With ωB97X-D3(BJ), we obtain for gaseous Mo(EtCp)(CO)(NO) (name: carbonyl(ethylcyclopentadienyl)(nitrosyl)molybdenum) a ZPVE of 4.324 eV.
With ωB97X-D3(BJ), we obtain for gaseous Ru(allyl)2(cod)⁺ (doublet, cation of: bis(allyl)(1,5-cyclooctadiene)ruthenium) a ZPVE of 9.015 eV.